## Hf1 O3 Pb1 [R3m], (0001) in-plane biaxial strain of +2%
PET-OMat-S (machine-learned potential) results
elastic strain energy: 9.805 meV atom⁻¹
average of the two in-plane principal stresses (tension taken as positive): 5.287 GPa